Calculated properties

At the r²SCAN+rVV10//rev-vdW-DF2 level, the reaction MoOCl3* + Si* → MoOCl2* + SiCl* on Mo(110) (remark: this method puts whole depositions too far uphill) shows a reaction energy (each species adsorbed separately) of 0.61 eV.

According to r²SCAN+rVV10, the reaction OH* + PhPO3H2 → C6H6O3P* + H2O (PhPO3H2 = phenylphosphonic acid) on amorphous HfO2 with 6.7 OH per nm² (1.19 nm² cell) (remark: not checked against measurements; one patch of a glass that a learned potential made; other bonds change too) has a reaction energy (from the separated reactants to the separated products) of -0.09 eV and a desorption energy of the gaseous product of 2.16 eV.

At the r²SCAN+rVV10//rev-vdW-DF2 level, the reaction Mo(HN(CH3)2)(NH)* → Mo(NH)* + HN(CH3)2* on Mo/N-terminated β-Mo2N(001) (remark: this method puts whole depositions too far uphill; the program warned about an electronic state) shows a reaction energy (each species adsorbed separately) of 0.30 eV.

According to r²SCAN+rVV10//rev-vdW-DF2, the reaction CoH(PF3)4* → CoH(PF3)3* + PF3* on Si-terminated CoSi2(111) (remark: this method puts whole depositions too far uphill) has a reaction energy (each species adsorbed separately) of -1.72 eV.